r2SCAN0 gives Rb2K2Zn2SiGe (Amm2) a calculated band-gap energy of 1.5 eV. PBEsol predicts that the (100) surface of Pd2Ni (I4/mmm) (4.1 Å film) has a surface energy σ of 2.1 J m-2.